Crystal	Case	Method	Remark	Result
4H-silicon carbide	Mg dopant on a Si site neighboring a C antisite on the Si site, 4H polytype, charge +1, spin 3/2, on the hexagonal site of Si and the quasi-cubic site of Si, about Cs symmetry, nucleus: Si with 4 C at 1.87 to 1.88 Å, 1.87 Å from the atom with the most spin	HSE06	-	net spin within the atom's Voronoi cell 0.007 electrons; integrated s spin density inside the atomic PAW sphere -0.004 electrons; PAW-sphere p spin population of the atom -0.009 electrons; d-orbital spin population in the atom's PAW sphere 0.010 electrons
m-hafnia	Sr dopant on a Hf site neighboring a Nb dopant on a Hf site, charge 0, spin 1/2, about C1 symmetry, nucleus: Hf with 7 O at 2.03 to 2.22 Å, 3.08 Å from the atom with the most spin	r2SCAN on HSE06 geometries	this charge is never the stable one	net spin within the atom's Voronoi cell -0.004 electrons